Calculated properties

LaAgTi2O6 (space group No. 123) / HSE06 / volume per atom 11.6 Å³ per atom